Calculated properties

At the ωB97M-V//ωB97X-D3(BJ) level, gaseous NiF3 (name: nickel trifluoride) (remark: not checked against measurements; unsure, as CCSD(T) disagrees; the double hybrid and the other functionals disagree; not a one-electron transition, so may not be a spectrum's first strong band) shows a vertical ionization energy of 13.65 eV.
According to CCSD(T)//ωB97X-D3(BJ), gaseous IrMeF3 (name: trifluoro(methyl)iridium) (remark: not checked against measurements; a ground state's spin is unsure; spin-contaminated) has a vertical ionization energy of 10.90 eV.
According to ωB97M-V//ωB97X-D3(BJ), gaseous (CH2SiH2)2 (name: 1,3-disilacyclobutane) has a vertical ionization energy of 9.81 eV and a first adiabatic ionization energy of 9.14 eV.
At the PBE0-D3(BJ)//ωB97X-D3(BJ) level, gaseous Ta(OEt) (name: ethoxotantalum) (remark: not checked against measurements) shows a vertical ionization energy of 6.33 eV, an electron affinity E(optimized neutral) − E(optimized anion) of 0.41 eV and a vertical photodetachment energy of the anion of 0.55 eV.
According to B2GP-PLYP-D3(BJ)//ωB97X-D3(BJ), gaseous InMe2(NMe2) (name: (dimethylamido)dimethylindium) (remark: not checked against measurements) has a vertical ionization energy of 7.47 eV, a first adiabatic ionization energy of 6.95 eV, an electron affinity E(optimized neutral) − E(optimized anion) of 0.26 eV and a vertical photodetachment energy of the anion of 1.00 eV.
According to r2SCAN-D4//ωB97X-D3(BJ), gaseous SiEt(OMe)3 (name: ethyltrimethoxysilane) (remark: not checked against measurements) has a vertical ionization energy of 9.15 eV and a first adiabatic ionization energy of 8.58 eV.
According to r2SCAN-D4//ωB97X-D3(BJ), gaseous Ge(SH)3 (name: tris(sulfanyl)germanium) (remark: not checked against measurements) has a vertical ionization energy of 7.95 eV, a first adiabatic ionization energy of 7.09 eV, an EA_vert of 1.89 eV, an electron affinity E(optimized neutral) − E(optimized anion) of 2.70 eV and a vertical photodetachment energy of the anion of 3.34 eV.
According to CCSD(T)//ωB97X-D3(BJ), gaseous SiFI (name: fluoroiodosilylene) has a vertical ionization energy of 9.62 eV and a first adiabatic ionization energy of 9.43 eV.
According to PBE0-D3(BJ)//ωB97X-D3(BJ), gaseous ZrF(OH)2 (name: fluorodihydroxozirconium) (remark: not checked against measurements) has a vertical ionization energy of 7.08 eV, a first adiabatic ionization energy of 6.80 eV, an EA_vert of 0.30 eV, an electron affinity E(optimized neutral) − E(optimized anion) of 0.41 eV and a vertical photodetachment energy of the anion of 0.70 eV.
According to PBE0-D3(BJ)//ωB97X-D3(BJ), gaseous AlCl2(OCH2CF3) (name: dichloro(2,2,2-trifluoroethoxo)aluminium) (remark: not checked against measurements) has a vertical ionization energy of 10.74 eV, a first adiabatic ionization energy of 10.31 eV, an electron affinity E(optimized neutral) − E(optimized anion) of 1.30 eV and a vertical photodetachment energy of the anion of 2.96 eV.
At the PBE0-D3(BJ)//ωB97X-D3(BJ) level, gaseous GeCl2(OEt) (name: dichloro(ethoxo)germanium) (remark: not checked against measurements) shows a vertical ionization energy of 8.98 eV, a first adiabatic ionization energy of 7.94 eV, an EA_vert of 2.31 eV, an electron affinity E(optimized neutral) − E(optimized anion) of 3.40 eV and a vertical photodetachment energy of the anion of 4.17 eV.
At the B2GP-PLYP-D3(BJ)//ωB97X-D3(BJ) level, gaseous CH2C≡CH (name: propargyl radical) (remark: not checked against measurements) shows a vertical ionization energy of 8.57 eV and an EA_vert of 0.64 eV.
At the ωB97M-V//ωB97X-D3(BJ) level, gaseous Me2C=CH2 (name: isobutene) shows a vertical ionization energy of 9.29 eV and a first adiabatic ionization energy of 8.92 eV.
At the ωB97M-V//ωB97X-D3(BJ) level, gaseous Mg(OMe) (name: methoxomagnesium) (remark: not checked against measurements) shows a vertical ionization energy of 7.34 eV, a first adiabatic ionization energy of 7.27 eV, an EA_vert of 1.15 eV, an electron affinity E(optimized neutral) − E(optimized anion) of 1.26 eV and a vertical photodetachment energy of the anion of 1.29 eV.
At the B2GP-PLYP-D3(BJ)//ωB97X-D3(BJ) level, gaseous Sn(acac) (name: (acetylacetonato)tin) (remark: not checked against measurements) shows a vertical ionization energy of 5.74 eV, a first adiabatic ionization energy of 5.56 eV and an EA_vert of -0.03 eV.
According to PBE0-D3(BJ)//ωB97X-D3(BJ), gaseous RuH(PF3) (name: hydrido(trifluorophosphine)ruthenium) (remark: not checked against measurements) has a vertical ionization energy of 8.09 eV, a first adiabatic ionization energy of 7.77 eV, an EA_vert of 0.82 eV, an electron affinity E(optimized neutral) − E(optimized anion) of 1.17 eV and a vertical photodetachment energy of the anion of 2.12 eV.